Calculated properties

Within r2SCAN+D4, In2GaBAs4 (space group Pmm2, #25) is found to have an average volume per atom of 22.7 Å³ per atom.